Computed values

| formula | space group | system | method | remark | result |
|---|---|---|---|---|---|
| Ca$_{2}$MgRh$_{4}$As$_{3}$ | P$\bar{4}$m2 | Si-for-As substitution (SiAs) (4-fold site), 1 out of 12 | PBEsol | - | electronic density of states near the Fermi level (within about 0.4 eV) 0.447 states/eV per atom |
| Pd$_{3}$Ni$_{3}$Ge$_{2}$Si | P31m | neutral Ge antisite on the Ni site (GeNi), 27 atoms per supercell | r2SCAN | - | electronic density of states near the Fermi level (within about 0.4 eV) 0.289 states/eV per atom |
| Sc$_{8}$GeAs$_{5}$ | I$\bar{4}$ | Lu-for-Sc substitution (LuSc) (site 2 of 2), 1 out of 16 | PBEsol | - | electronic density of states near the Fermi level (within about 0.4 eV) 0.839 states/eV per atom |
| Au$_{5}$Ag$_{2}$In$_{6}$Sb$_{2}$ | P1 | neutral Au vacancy (VAu) (site 4 of 5), 30 atoms per supercell | PBEsol | - | electronic density of states near the Fermi level (within about 0.4 eV) 0.335 states/eV per atom |
| SrCuBi | R3m | Ni-for-Cu substitution (NiCu) (7-fold site), 1 out of 8 | PBEsol | - | electronic density of states near the Fermi level (within about 0.4 eV) 0.273 states/eV per atom |
| Ti$_{4}$CrCN$_{4}$ | R$\bar{3}$m | neutral N vacancy (VN) (next to 3 Cr and 3 Ti), 40 atoms per supercell | r2SCAN+rVV10 | - | electronic density of states near the Fermi level (within about 0.4 eV) 0.364 states/eV per atom; spin polarization ratio near the Fermi energy -11.39 %; net spin magnetic moment per cell 7.181 μ_B; largest local spin magnetic moment μ$_{spin}$ 2.339 μ_B |
| CaNiO$_{3}$ | R$\bar{3}$c | Y-for-Ca substitution (YCa), 1 out of 8 | PBEsol | - | electronic density of states near the Fermi level (within about 0.4 eV) 0.627 states/eV per atom |
| MgCdTaPd$_{9}$ | I4/mmm | - | PBEsol | - | electronic density of states near the Fermi level (within about 0.4 eV) 0.711 states/eV per atom; alloy formation enthalpy from the P4/mmm parent compounds Mg$_{2}$TaPd$_{9}$ and Cd$_{2}$TaPd$_{9}$ 1.862 meV atom⁻¹ |
| Au$_{4}$In$_{3}$Sn$_{2}$Sb | P3m1 | neutral In vacancy (VIn) (site 1 of 3), 30 atoms per supercell | MS-B86bl | - | electronic density of states near the Fermi level (within about 0.4 eV) 0.389 states/eV per atom |
| Co$_{3}$PtNi$_{3}$ | P6$_{3}$/m | - | PBEsol | - | electronic density of states near the Fermi level (within about 0.4 eV) 1.135 states/eV per atom; spin polarization ratio near the Fermi energy -67.19 %; largest local spin magnetic moment μ$_{spin}$ 1.773 μ_B |
| MoReS$_{3}$Se | Cm | neutral S vacancy (VS) (site 3 of 6), 24 atoms per supercell | HSE06+D3(BJ) | - | electronic density of states near the Fermi level (within about 0.4 eV) 0.273 states/eV per atom |
| Y8CuSe7 | I4/mmm | S substituting for Se (site 2 of 2), 1 in 14 | HSE06 | - | electronic density of states near the Fermi level (within about 0.4 eV) 0.385 states/eV per atom |
| Si$_{4}$GeSn$_{3}$ | P3m1 | - | r2SCAN | - | electronic density of states near the Fermi level (within about 0.4 eV) 0.035 states/eV per atom |
| ScCoSn$_{4}$ | Fmmm | Zn-for-Co substitution (ZnCo), 1 out of 4 | optB88-vdW | - | electronic density of states near the Fermi level (within about 0.4 eV) 0.603 states/eV per atom |
| purple plague (AuAl2) | Fm-3m | - | HISS | doubtful | electronic density of states near the Fermi level (within about 0.4 eV) 0.292 states/eV per atom |
| CuIn$_{2}$ | I4$_{1}$/acd | neutral In vacancy (VIn) (11-fold site), 24 atoms per supercell | PBEsol | - | electronic density of states near the Fermi level (within about 0.4 eV) 0.339 states/eV per atom |